Computed values

crystal  method  remark  specific resistance [fΩ m²]  mean electron reflection probability [%]  Landauer conductance per area [×10¹⁵ S/m²]
Σ9 (110) twist grain boundary in fcc Cu  LAK + Landauer transport  the same calculation in r2SCAN missed its lab check  0.245  22.3  0.9096